an adsorbed N(CH3)2 layer on the Si-terminated (210) surface of TiSi (lattice constants b < c < a) (surface cell area 0.97 nm²) was studied in rev-vdW-DF2 (remark: the surface itself rearranges; a forced packing, past saturation), where its work function (7.2 per nm²) equals 2.94 eV and its mean Bader charge per adsorbate (7.2 per nm²) equals -0.72 e.
gaseous ZrCpF3⁻ (doublet, anion of: (cyclopentadienyl)trifluorozirconium) was studied in ωB97X-D3(BJ), where its largest F-Zr-F angle equals 130 degrees.
Within rev-vdW-DF2//r²SCAN+rVV10, the SiHCl3/amorphous InGaZnO4 adsorption system with a bare substrate (coverage 0.86 per nm², reacted: split into SiHCl2 (on O and Zn) and Cl (on Ga), 1 Si-Cl bond opened) (remark: not checked against measurements; one small patch, and a learned potential made the glass; other products may be lower) is found to have a reactive adsorption energy from the gas (negative if exothermic) of -2.66 eV.
Within r²SCAN+rVV10, a (100) slab in vacuum with 6 cation layers cleaved from bulk θ-Al2O3 (space group C2/m) (hkl for a 11.8 × 2.9 × 5.6 Å cell, 2×1 in-plane cell, +5 H2O per face per 33 Å²) (remark: not checked against measurements) is found to have a surface stress along the cell's 5.81 Å edge (positive if tensile) of 1.31 N/m, a surface stress perpendicular to the cell's 5.81 Å edge (positive if tensile) of 3.42 N/m and a magnitude of the shear surface stress along the cell's 5.81 Å edge of 0.00 N/m.
Within LC-ωPBE-D3(BJ)/SMD//B3LYP-D4, the aqueous reaction HCl + Zr(OH)3(NH2) → NH3 + ZrCl(OH)3 (undissociated molecules at 1 mol/L in pure water, no explicit solvent) (remark: checked against only a few measurements) is found to have a Gibbs energy of reaction at 25 °C of -103.6 kJ/mol.
Within harmonic transition-state theory on r²SCAN+rVV10//rev-vdW-DF2, the reaction CH3C(N)NC(CH2)CH2O* → CH3C(N)NC(CH2)CHO* + H* on Cu(111) (remark: the same calculation in rev-vdW-DF2 missed its lab check on barriers) is found to have a log10 of the forward rate constant in s⁻¹ (200 °C) of 5.3, a log10 of the forward rate constant in s⁻¹ (300 °C) of 6.7, a log10 of the forward rate constant in s⁻¹ (400 °C) of 7.7 and a log10 of the backward rate constant in s⁻¹ (300 °C, per site at unit coverages) of 8.2.
B on C's site next to a vacancy of C in 4H-SiC (P63mc) (4H polytype, charge +1, on the C site with 4 Si at 1.89 Å, atom: C with 4 Si at 1.84 to 1.93 Å, 3.1 Å from the defect) was studied in DFT-r2SCAN, where its Bader charge of C (ground state) equals -2.71 e and its change in the Bader charge of C (from the perfect crystal) equals 0.02 e.
Within DFT (LDA), wz-GaN:Ca,Ti with 16.7% Ca and 16.7% Ti as percentages of all cation sites ((0001) film, ε_xx = ε_yy = +2%, single SQS cell (Ga32Ca8Ti8N48)) (remark: not checked against measurements) is found to have a lattice constant a of 3.335 Å and a lattice constant c of 5.095 Å.
Within DFT-r2SCAN, a Si dangling bond (backed by two Ge and one O) with Sb in place of the Si near the interface of HfO2/SiO2 on Si0.75Ge0.25(001) strained to Si (lower Si0.75Ge0.25 (001) face against SiO2, interface 4, 0.4 Å into Si0.75Ge0.25) (remark: one site in one model; not checked against measurements) is found to have a passivation reaction energy (negative if exothermic) exchanging atoms with rhombohedral Sb and Si (Fermi level at mid-gap of Si0.75Ge0.25) of -0.07 eV.
Within CCSD(T)//ωB97X-D3(BJ), the gas-phase dissociative ionization e⁻ + BH2(OMe) → BH2⁺ + OCH3 + 2 e⁻ (remark: not checked against measurements) is found to have a thermochemical threshold energy at 0 K of 14.24 eV.
the reaction CH2NH* → CH2N* + H* on Mo/Si-terminated tetragonal MoSi2(110) was studied in harmonic transition-state theory on RPBE//rev-vdW-DF2, where its log10 of the forward rate constant in s⁻¹ (200 °C) equals 0.7, its log10 of the forward rate constant in s⁻¹ (300 °C) equals 3.0, its log10 of the forward rate constant in s⁻¹ (400 °C) equals 4.7, its log10 of the backward rate constant in s⁻¹ (300 °C, per site at unit coverages) equals 0.8 and its log10 of the reaction probability per collision from the gas (300 °C) equals -4.6.
Within binary-encounter-Bethe (BEB) theory on Hartree-Fock orbitals with an ωB97M-V threshold, gaseous SiH3(hmds) (name: (bis(trimethylsilyl)amino)silane) (remark: not checked against measurements) is found to have a total electron-impact ionization cross section at 70 eV of 29.0 Å², a total electron-impact ionization cross section at 100 eV of 27.9 Å², a total electron-impact ionization cross section at 200 eV of 21.7 Å², a total electron-impact ionization cross section at 500 eV of 12.5 Å² and a total electron-impact ionization cross section at 1000 eV of 7.53 Å².
An N atom (in C12H31MoN4; bonded to H, C and Mo; accepting an H bond from O) of the adsorbed product of the step O-H* + Mo(NtBu)2(NMe2)2 → O-Mo(NtBu)(NHtBu)(NMe2)2* on α-cristobalite SiO2(101) with 4.9 Q³ silanols/nm² (coverage 0.61 × 10¹⁴ cm⁻²) was studied in HSE06 ΔSCF on r²SCAN+rVV10 geometries (remark: its lab check passed, but had no case like this; the product may have lower forms), where its core-level N 1s binding energy (from the vacuum level of the adsorbate-free surface, calibrated to one measured line) equals 403.11 eV.
Within PBEsol ΔSCF on r²SCAN+rVV10 geometries, a C atom (in C2H6NSi; bonded to 3 H and N; one of 2 alike) of reacted SiH3(NMe2) (split into C2H7NSi (on Ru) and 2 × H (on Ru)) on Ru(0001) with a quarter monolayer of atomic oxygen adsorbed at hcp hollows in a (2×2) arrangement (coverage 0.99 × 10¹⁴ cm⁻²) (remark: not checked against measurements; other products may be lower; the hole is probably overscreened in this small cell) is found to have a core-level C 1s binding-energy shift (relative to C bonded to 3 H and N in gaseous SiH3(NMe2), after adding the adsorbate-free surface's work function) of -0.35 eV.
A C atom (bonded to 3 H and C; one of 3 alike) of gaseous triethylaluminium (AlEt3) (molecule in vacuo) was studied in HSE06 ΔSCF on r²SCAN+rVV10 geometries (remark: its lab check passed, but lacked some of these elements), where its core-level C 1s binding energy (from the vacuum level, calibrated to one measured line) equals 290.35 eV and its core-level C 1s binding-energy shift (relative to C bonded to 4 H in gaseous CH4) equals -0.49 eV.
the gas-phase dissociative electron attachment e⁻ + TaCl2(NMe2) → TaCl2⁻ + NMe2 was studied in CCSD(T)//ωB97X-D3(BJ) (remark: not checked against measurements; a ground state's spin is unsure), where its thermochemical threshold energy at 0 K equals 2.48 eV.